DFT results

CuCrO4 (space group Cmcm) was studied in HSE06, where its energy of formation equals -1.16 eV/atom. Within HSE06, Zn4Fe4Rh3VO16 (space group No. 12) is found to have an energy of formation of -1.60 eV/atom. Within r2SCAN+rVV10, ZrNbGa intermetallic (space group No. 194) is found to have an energy of formation of -0.46 eV/atom. Within r2SCAN, Zr2BTe (space group No. 194) is found to have an energy of formation of -0.94 eV/atom.